Computed values

[r2SCAN] Hf₅TiN₆ (P4/mmm), uniaxially strained by +2% along [100]: calculated bandgap = 0.00 eV
[PBE0@PBE] Sb₂SeTe₂, 2D sheet, uniaxial Δa/a_0 = +1.5%, with a the shortest lattice vector: calculated min. direct gap = 1.697 eV